Simulation summary

According to r²SCAN, Re2CoAl3 [P4/mmm] (remark: without LO-TO splitting) has a highest zone-center phonon frequency of 392 cm-1. At the HSE06 level, cubic LuPdCuSn [F-43m, No. 216] (remark: without LO-TO splitting) shows a highest zone-center phonon frequency of 141 cm-1. At the r²SCAN level, trigonal BaSbBiO6 [P312, No. 149] (remark: without LO-TO splitting) shows a highest zone-center phonon frequency of 639 cm-1. At the r²SCAN level, tetragonal TaMoVCrC2 [P4mm, No. 99] (+1% uniaxial deformation along [110]) (remark: without LO-TO splitting) shows a highest zone-center phonon frequency of 710 cm-1. At the r²SCAN level, ZnTl2SnAs4 [I-42m] (on the lattice of ZnIn2SnAs4) (remark: without LO-TO splitting) shows a highest zone-center phonon frequency of 230 cm-1. At the PET-OMAD-S (machine-learned potential) level, orthorhombic Sn2Si3 [Imm2, No. 44] (at p = 3 GPa) (remark: without LO-TO splitting) shows a highest zone-center phonon frequency of 468 cm-1. According to HSE06, orthorhombic TiNbO4 [Cmmm, No. 65] (remark: doubtful: the run may have ended in a false, metastable or unconverged electronic or spin state; without LO-TO splitting) has a highest zone-center phonon frequency of 654 cm-1. At the PBEsol level, tetragonal Ti4AuAg [P4/mmm, No. 123] (remark: without LO-TO splitting) shows a highest zone-center phonon frequency of 302 cm-1. At the PBEsol level, tetragonal SrNi2Si2N [I4/mmm, No. 139] (+2% uniaxial deformation along [100]) (remark: without LO-TO splitting) shows a highest zone-center phonon frequency of 946 cm-1. At the PBEsol level, cubic ZrAuCuAl [F-43m, No. 216] (remark: without LO-TO splitting) shows a highest zone-center phonon frequency of 228 cm-1. At the r2SCAN+rVV10 level, orthorhombic FeGeO3 [Pmma, No. 51] (remark: without LO-TO splitting) shows a highest zone-center phonon frequency of 796 cm-1. At the BEEF-vdW level, cubic NbCoSi [F-43m, No. 216] (remark: without LO-TO splitting) shows a highest zone-center phonon frequency of 326 cm-1. According to PET-OMat-S (machine-learned potential), monoclinic Ba4P2IBr [P2/m, No. 10] (remark: without LO-TO splitting) has a highest zone-center phonon frequency of 221 cm-1. At the PBEsol level, tetragonal HfTiRuN3 [I4mm, No. 107] (remark: without LO-TO splitting) shows a highest zone-center phonon frequency of 685 cm-1. According to HSE06, tetragonal Li4TiS4 [I-42m, No. 121] (remark: without LO-TO splitting) has a highest zone-center phonon frequency of 503 cm-1. According to PET-MAD-S 1.6 (machine-learned potential), trigonal CaV2PdO8 [P-3, No. 147] (remark: without LO-TO splitting) has a highest zone-center phonon frequency of 991 cm-1.